Computed values

| compound | space group | method | result |
|---|---|---|---|
| FeNiO2 | P4/mmm | PBE | density 6.225 g cm⁻³; average nearest-neighbor distance ⟨d_NN⟩ 2.106 Å; average distance between Fe and its 6 nearest neighbours 2.138 Å; average distance between Ni and its 6 nearest neighbours 2.138 Å |
| cubic Be4SeS3 | P-43m | PBE | density 2.886 g cm⁻³; average nearest-neighbor distance ⟨d_NN⟩ 2.136 Å; a-axis lattice constant 4.953 Å; average distance between Se and its 4 nearest neighbours 2.204 Å; average distance between S and its 4 nearest neighbours 2.126 Å |
| monoclinic K8Ag2Au2BiSb3 | Cm | PBE | density 4.383 g cm⁻³; average nearest-neighbor distance ⟨d_NN⟩ 3.158 Å; a-axis lattice constant 15.28 Å; lattice parameter b 10.66 Å; cell length c 8.198 Å; conventional unit cell angle β 121.9 degrees |
| cubic V2CoNi3Sn2 | Pn-3m | PBE | density 8.662 g cm⁻³; average nearest-neighbor distance ⟨d_NN⟩ 2.615 Å; a-axis lattice constant 6.038 Å; average distance between Co and its 8 nearest neighbours 2.615 Å; average distance between Ni and its 8 nearest neighbours 2.615 Å |
| orthorhombic Ti2WMoS8 | Pmm2 | PBE+D3(BJ) | density 4.939 g cm⁻³; average nearest-neighbor distance ⟨d_NN⟩ 2.400 Å; a-axis lattice constant 3.196 Å; cell length c 5.630 Å; average distance between Ti and its 6 nearest neighbours 2.421 Å |
| Sn4S5Te2Se | Cm | r²SCAN | density 4.987 g cm⁻³; average nearest-neighbor distance ⟨d_NN⟩ 2.656 Å; a-axis lattice constant 13.29 Å; lattice parameter b 7.632 Å; cell length c 7.843 Å; conventional unit cell angle β 125.8 degrees |
| tetragonal Zr2CN | P4/mmm | PBE | density 6.882 g cm⁻³; average nearest-neighbor distance ⟨d_NN⟩ 2.323 Å; average distance between N and its 6 nearest neighbours 2.325 Å; average distance between C and its 6 nearest neighbours 2.325 Å |
| monoclinic Ag2MgGeTeS3 | Cc | PBEsol | density 4.754 g cm⁻³; average nearest-neighbor distance ⟨d_NN⟩ 2.371 Å; a-axis lattice constant 11.10 Å; lattice parameter b 8.145 Å; cell length c 8.293 Å; conventional unit cell angle β 90.89 degrees |
| Li2InGaSe4 | Pm | PBE | density 4.167 g cm⁻³; average nearest-neighbor distance ⟨d_NN⟩ 2.455 Å; average distance between In and its 4 nearest neighbours 2.666 Å; average distance between Ga and its 4 nearest neighbours 2.514 Å |
| cubic Pb4TeSe3 | Pm-3m | rev-vdW-DF2 | density 8.044 g cm⁻³; average nearest-neighbor distance ⟨d_NN⟩ 3.134 Å; a-axis lattice constant 6.269 Å; average distance between Se and its 6 nearest neighbours 3.134 Å; average distance between Te and its 6 nearest neighbours 3.134 Å |
| ScNi6C2S2 | Pm | PBEsol | density 5.752 g cm⁻³; average nearest-neighbor distance ⟨d_NN⟩ 1.972 Å; a-axis lattice constant 6.176 Å; lattice parameter b 3.523 Å; cell length c 6.780 Å; conventional unit cell angle β 108.3 degrees |
| tetragonal Zn2TeSe | P-4m2 | PBE | density 5.286 g cm⁻³; average nearest-neighbor distance ⟨d_NN⟩ 2.553 Å; average distance between Te and its 4 nearest neighbours 2.643 Å; average distance between Se and its 4 nearest neighbours 2.523 Å |